{"formula": "hexagonal gallium phosphide", "sg": "P63mc", "case": "(11-20) prismatic stacking fault, fault vector 1/2[1-101], fault spacing 31 Å", "xc": "r2SCAN", "remark": "not checked against measurements", "calculated reference band gap, defect-free bulk [eV]": 1.741}